formula	space group	case	theory	remark	result
Zn2PbTe3	P3m1, no. 156	-	rev-vdW-DF2	-	hole effective mass (harmonic mean over directions) 0.419 m_0
Pb2SiSe4	P21/c	-	r2SCAN meta-GGA	-	hole effective mass (harmonic mean over directions) 0.496 m_0
ZrSiO4	Imm2, no. 44	-	DFT (PBE)	doubtful	hole effective mass (harmonic mean over directions) 2.829 m_0
W3MoS7Te	-	freestanding sheet, +1.2% in-plane biaxial strain	DFT (PBE)	-	hole effective mass (harmonic mean over directions) 2.337 m_0; E_strained − E_unstrained 3.970 meV atom⁻¹; mean in-plane 2D stress (positive = tensile) 1.834 N/m